Simulation summary

Q: What does ωB97X-D3(BJ) give for gaseous In(OOH)F2?
A: The electric dipole moment is 1.98 D.

Task: estimate the ωB97X-D3(BJ) result for gaseous Cu(SiHCl2)(dmap) (dmap: 1-dimethylamino-2-propoxide).
Answer: electric dipole moment 4.91 D